| compound | case | functional | stretched B-N bond length in the TS geometry (bond breaking) [Å] | absolute value of the transition-state imaginary frequency, frozen slab [1/cm] | transition-state net Bader charge of the adsorbate [e] | change in forward activation energy on including zero-point energy [eV] |
|---|---|---|---|---|---|---|
| BN* dissociation to B* and N* on the Ru(0001) surface | - | rev-vdW-DF2 | 2.05 | 380 | -0.68 | -0.04 |
| scission of surface-bound BH2N(CH3)2 into surface-bound N(CH3)2 and BH2 on Mo(110) | - | rev-vdW-DF2 | 2.34 | 278 | -0.89 | -0.13 |
| decomposition of adsorbed BH2N(C(CH3)(NCH3))(CH3) to adsorbed N,N'-dimethylacetamidinate and adsorbed BH2 over Ni(111) | Me-amd: N,N'-dimethylacetamidinate | rev-vdW-DF2 | 2.50 | 50 | -0.46 | -0.08 |
| dissociation of adsorbed BN into adsorbed B and N on Al/Ir-terminated IrAl(110) | - | rev-vdW-DF2 | 2.19 | 306 | -1.33 | -0.06 |
| the reaction BN* → B* + N* on Al/Rh-terminated RhAl(110) | - | rev-vdW-DF2 | 2.21 | 301 | -1.52 | -0.06 |